Neutral antisite Na on the Ag sublattice (site 1 of 2) in tetragonal Ag3Na5O4 [I4/mmm, #139] (24-atom cell) was studied in GGA-PBE, where its mean radial displacement of the defect's first coordination shell (positive outward) equals 0.050 Å and its maximum host-atom displacement equals 0.070 Å.
Within LDA, the neutral Sb vacancy (site 2 of 2) in trigonal ordered Ga0.75Al0.25As0.5Sb0.5 [P3m1, #156] (32-atom cell) is found to have a mean radial displacement of the defect's first coordination shell (positive outward) of -0.288 Å and a maximum host-atom displacement of 0.544 Å.
Within GGA-PBEsol, neutral antisite Fe on the Al sublattice in cubic Co2FeAl [Fm-3m, #225] (32-atom cell) is found to have a mean radial displacement of the defect's first coordination shell (positive outward) of -0.034 Å and a maximum host-atom displacement of 0.034 Å.
Within GGA-PBEsol, the neutral Zn vacancy in cubic ScTaReZn [F-43m, #216] (32-atom cell) is found to have a mean radial displacement of the defect's first coordination shell (positive outward) of -0.094 Å and a maximum host-atom displacement of 0.131 Å.
Neutral antisite Ge on the Si sublattice (site 3 of 4) in monoclinic SnSi2Ge3 [Cm, #8] (36-atom cell) was studied in GGA-PBEsol, where its mean radial displacement of the defect's first coordination shell (positive outward) equals 0.043 Å and its maximum host-atom displacement equals 0.048 Å.
The neutral S vacancy (site 1 of 5) in trigonal Cd6S5Se [P3m1, #156] (36-atom cell) was studied in GGA-PBEsol, where its mean radial displacement of the defect's first coordination shell (positive outward) equals -0.416 Å and its maximum host-atom displacement equals 0.702 Å.
Within r²SCAN, the neutral Cd vacancy in hexagonal NaCdP [P63mc, #186] (24-atom cell) is found to have a mean radial displacement of the defect's first coordination shell (positive outward) of 0.031 Å and a maximum host-atom displacement of 0.204 Å.
A neutral Hg vacancy in CdHgSe2 [P3m1] (36-atom cell) was studied in GGA-PBE, where its mean radial displacement of the defect's first coordination shell (positive outward) equals -0.182 Å and its maximum host-atom displacement equals 0.188 Å.